Simulation summary

With PBEsol, we obtain for Tl2MgSiS4 [I-42m] (on the lattice of K2MgSiS4) (remark: without LO-TO splitting) a highest phonon wavenumber at q = 0 (without LO–TO splitting) of 499 cm-1.

Calculations on Ta5Pt [Cmmm, orthorhombic] with HSE06 (remark: without LO-TO splitting) yield a highest phonon wavenumber at q = 0 (without LO–TO splitting) of 184 cm-1.

Calculations on LiCdInSe3 [Cm, monoclinic] with PBEsol (remark: doubtful) yield an ε(0) of 9.9.

Calculations on CoAgSn4 [P4/mmm, tetragonal] with LDA yield a computed bandgap energy of 0.00 eV.

With WC, we obtain for V2Nb3N5 [P-6m2, hexagonal] (remark: doubtful: it includes the strain energy of another functional's geometry) an E_form of -1.51 eV atom⁻¹.

With PBEsol, we obtain for NaScH4 [Cmcm, orthorhombic] an E_form of -0.20 eV atom⁻¹.

With SG4, we obtain for KNaSn2Cl6 [R3, rhombohedral] (remark: doubtful) an average electronic part of the relative permittivity of 3.162, a polarization-averaged long-wavelength refractive index of 1.778 and an optical anisotropy Δn (n_e − n_o) of -0.024.

With BEEF-vdW, we obtain for rock-salt niobium(IV) carbide (ε_[111] = +0.75%, uniaxial) an average DOS within approximately ±0.2 eV of the Fermi level of 0.377 states/eV per atom, a Fermi-surface average of v_F of 7.847 10⁵ m/s, a ΔE vs. the undeformed cell of 0.750 meV per atom and a uniaxial stress σ (positive in tension) of 3.072 GPa.